Computed values

reaction Al(dmap)Cl2* → AlCl2* + dmap* on Al-terminated θ-CuAl2(001), dmap: 1-dimethylamino-2-propoxide by rev-vdW-DF2 -> Al-O distance in the transition state (breaking bond) 3.61 Å, magnitude of the transition state's imaginary frequency (rigid slab) 92 cm-1, net Bader charge on the adsorbate in the transition state -1.21 e, zero-point correction to the forward barrier -0.09 eV
Al(acac)I* dissociation to AlI* and acac* on Al/Ni-terminated NiAl(110), acac: acetylacetonate by rev-vdW-DF2 -> Al-O distance in the transition state (breaking bond) 2.52 Å, magnitude of the transition state's imaginary frequency (rigid slab) 75 cm-1, net Bader charge on the adsorbate in the transition state -0.44 e, zero-point correction to the forward barrier -0.04 eV
reaction Al(acac)* → Al* + acac* on Al/Ir-terminated IrAl(110), acac: acetylacetonate by rev-vdW-DF2 -> Al-O distance in the transition state (breaking bond) 3.12 Å, magnitude of the transition state's imaginary frequency (rigid slab) 109 cm-1, net Bader charge on the adsorbate in the transition state 0.35 e, zero-point correction to the forward barrier -0.07 eV
the reaction Al(N(CH3)2)2(acac)* → Al(N(CH3)2)2* + acac* on Al/Co-terminated CoAl(110), acac: acetylacetonate by rev-vdW-DF2 -> Al-O distance in the transition state (breaking bond) 2.91 Å, magnitude of the transition state's imaginary frequency (rigid slab) 13 cm-1, net Bader charge on the adsorbate in the transition state -1.21 e, zero-point correction to the forward barrier -0.06 eV
reaction Al(acac)(CH3)* → Al(CH3)* + acac* on Ni(111), acac: acetylacetonate by rev-vdW-DF2 -> Al-O distance in the transition state (breaking bond) 2.68 Å, magnitude of the transition state's imaginary frequency (rigid slab) 76 cm-1, net Bader charge on the adsorbate in the transition state 0.13 e, zero-point correction to the forward barrier -0.04 eV
Al(acac)(CH3)* → Al(CH3)* + acac* on the Al/Rh-terminated RhAl(110) surface, acac: acetylacetonate by rev-vdW-DF2 -> Al-O distance in the transition state (breaking bond) 2.58 Å, magnitude of the transition state's imaginary frequency (rigid slab) 157 cm-1, net Bader charge on the adsorbate in the transition state 0.05 e, zero-point correction to the forward barrier -0.04 eV